Formula; Space group; Functional; V/N [Å³ per atom]
CaHfS3; R-3; MACE-MPA-0 (machine-learned potential); 23.9